We ran r2SCAN+rVV10//rev-vdW-DF2 on solid Y(ptac)3(bipy) (molecular solid, P1̄, 2 f.u. per primitive cell, assumed isostructural with the erbium analogue) (remark: the same calculation in rev-vdW-DF2 missed its lab check on differences between like compounds) and found that its electronic sublimation energy (no vibrational corrections) is 226.5 kJ/mol and its molar enthalpy of sublimation at T = 298 K, taken as the electronic sublimation energy minus 2RT is 221.6 kJ/mol.
We ran r²SCAN on an O atom (bonded to 3 Ga; 2.71 Å from the defect) at interstitial H (charge +1; as a hydroxyl; nearest metals Ga at 2.3 Å, Ga at 2.5 Å, Ga at 2.6 Å, Ga at 3.0 Å and Ga at 3.2 Å) in non-crystalline In-Ga oxide of metal composition In:Ga = 1:5 (remark: such values missed their lab check; a learned potential made the glass) and found that its C_Q(¹⁷O) is 5.88 MHz and its quadrupolar asymmetry parameter ηQ is 0.28.
When a nitrogen adatom on rhenium (0001) is calculated with transition-state theory on RPBE with r2SCAN+rVV10's prefactor (remark: the same calculation in r2SCAN+rVV10 missed its lab check on barriers), the single-path hopping rate in the most favourable direction at 25 °C is 5600 s⁻¹, the single-path hopping rate in the most favourable direction at 100 °C is 400000 s⁻¹, the single-path hopping rate in the most favourable direction at 250 °C is 5.3e+07 s⁻¹ and the single-path hopping rate in the most favourable direction at 400 °C is 7.9e+08 s⁻¹.
When K on Ga's site in alpha-Ga2O3 [R-3c] is calculated with DD-RSH-CAM (remark: a further charge may be stable), the maximum stable charge state is 1 e and the lowest thermodynamically stable charge state is -2 e.
We ran r2SCAN on r2SCAN+rVV10 geometries on the reaction Ti-O + NH3 → Ti-NH2 + H-O of one molecule with one Ti-O bond in SrTiO₃ in non-crystalline form (lowest of all such bonds tested) (remark: the same calculation in r2SCAN+rVV10 missed its lab check on reaction energies; a learned potential made the glass; the search is unsure in glasses with a metal; the attacked bond doesn't fully break) and found that its reaction energy relative to the gas-phase molecule and the pristine glass (negative = exothermic) is 0.22 eV.
We ran r2SCAN+rVV10//rev-vdW-DF2 on I adatom on Ir(111) precovered with 7.8 Cl atoms per nm² (periodic surface cell of 1.03 square nanometres) (remark: the same calculation in rev-vdW-DF2 missed its lab check on clean surfaces; the layer rearranges into a higher form than its reference, and a lower one may exist; the search may have missed a lower arrangement of the layer) and found that its energy of adsorption (negative = exothermic) is -2.19 eV and its adsorption energy difference from the bare surface (positive if weaker) is 1.16 eV.
We ran ωB97X-D3(BJ) on the ligand redistribution MoO₂Cl₂(g) + SiF₄(g) → MoO₂ClF(g) + SiClF₃(g) and found that its 298 K reaction entropy at 1 bar is 18.3 J/(mol K) and its reaction zero-point energy change ΔE_ZPE is -1.1 kJ/mol.
We ran RPBE//rev-vdW-DF2 on the reaction H2O* + O* → 2 OH* on Al/Co-terminated CoAl(110) precovered with 13.2 O per nm² (0.91 nm² cell) (remark: not checked against measurements; the surface itself rearranges; the layer rearranges into a higher form than its reference, and a lower one may exist; an adsorbed state may be short-lived; may include a further rebuilding of the surface) and found that its reaction energy with each species adsorbed separately is -2.66 eV.